Calculated properties

Au4MoTe4 [P1, no. 1] by r²SCAN+rVV10 => density 10.74 g/cm³, energy above competing phases 73 meV/atom, cohesive energy 3.54 eV/atom, states at Fermi level 0.22 per eV per atom
ZrMo3B2C2 [Amm2, no. 38] by the RPA on formation and cohesion (on r²SCAN's orbitals) (remark: from hcp Zr) => formation energy by the RPA -0.50 eV per atom
calcium chloride [Fm-3m, no. 225], type: rutile by the RPA on a second structure type (on r²SCAN's orbitals) => relative energy of the rutile form by the RPA -30 meV per atom, absolute RPA energy difference from the rutile form 30 meV per atom
Sr9Ga20O34Cl10 [P-3, no. 147] by r²SCANh => energy of formation -2.36 eV/atom
Pt4CuSb3 [R-3m, no. 166], without spin polarization by r²SCAN+rVV10 => volume 18.8 Å³/atom
Ir2WO6 [P2/c] by B3LYP => computed band gap 1.20 eV
Ba2MoN2 [I4/mmm, no. 139] by r²SCAN => volume 23.1 Å³/atom
Ta3Pt5Sb5 [C2, no. 5] by HSE06 => computed least direct gap 1.52 eV
titanium dioxide-OI by HSE06 => computed band gap 3.62 eV; vs experiment: band gap = 3.2 eV (brookite, approximate)
BaAg4O3 [P-6c2, no. 188] by r²SCAN => density 7.53 g/cm³, energy above competing phases 79 meV/atom, cohesive energy 3.55 eV/atom
chromium(II) orthosilicate [I-42m, no. 121] by r²SCAN+U => density 3.93 g/cm³, energy above competing phases 160 meV/atom
Hf4W7Tc3Zn2 [P4/mmm, no. 123] by r²SCAN => bulk modulus 210 GPa